Calculated properties

1. monoclinic ordered La3As0.5P1.5 in #8: r2SCAN mean P–neighbor distance (6 nearest neighbors) 2.977 Å, mean As–neighbor distance (6 nearest neighbors) 3.025 Å